Compound; Case; Theory; Remark; Result
β-Si3N4(0001) (NH2: 6.0 nm⁻², NH: 6.0 nm⁻²); band of the scissor of NH2 bonded to Si (5 modes per cell) at the reacting site before the step Ru(dmbd)(CO)3 → Ru(dmbd)(CO)2* + CO (dmbd = 2,3-dimethylbutadiene), 1.5 nm² cell; rev-vdW-DF2; such values missed their lab check in r2SCAN+rVV10; harmonic wavenumber (intensity-weighted mean) 1483 cm-1
α-cristobalite SiO2(101) with 4.9 single silanols per nm²; "band of the symmetric Mo-Cl stretch of Cl bonded to Mo (mixed with the skeletal bend at Mo bonded to two Cl, N and two O; one mode per cell) at the reacting site after the step O-MoOCl3* + NH3 → O-MoOCl2(NH2)* + HCl (earlier: MoOCl4 binds at O-H and loses Cl as HCl), 1.6 nm² cell"; r²SCAN+rVV10; "such values missed their lab check in r2SCAN+rVV10; the product may have lower forms; less sure, as it couples to atoms that were held"; "harmonic wavenumber 349 cm-1; harmonic wavenumber with D in place of H 345 cm-1"